First-principles data

| Formula | System | Theory | Remark | Activation barrier from the adsorbed reactant [eV] |
|---|---|---|---|---|
| dissociation of adsorbed cyclo[C(CH₂CH₃)(SiCl)CHCHCHCH] into adsorbed EtCp and SiCl on the Ni/Si-terminated (111) surface of NiSi | - | optB88-vdW//rev-vdW-DF2 | the same calculation in rev-vdW-DF2 missed its lab check; the surface itself rearranges | 0.65 |
| reaction Al(C2H5)2(dmap)* → Al(C2H5)(dmap)* + C2H5* on Al/Ni-terminated NiAl(110) | dmap: 1-dimethylamino-2-propoxide | RPBE//rev-vdW-DF2 | the reactant is unbound in this method, so this means little | 0.35 |
| RuO(CH₂CHCHCH₂)* fragmentation step giving RuO* + CH₂CHCHCH₂* on an Ru(0001) slab | - | RPBE//rev-vdW-DF2 | - | 0.53 |
| the reaction Al(CH3)3Cl* → Al(CH3)3* + Cl* on Al-terminated Al3Ti(110) | - | optB88-vdW//rev-vdW-DF2 | the same calculation in rev-vdW-DF2 missed its lab check; only an estimate, as no saddle converged | 0.25 |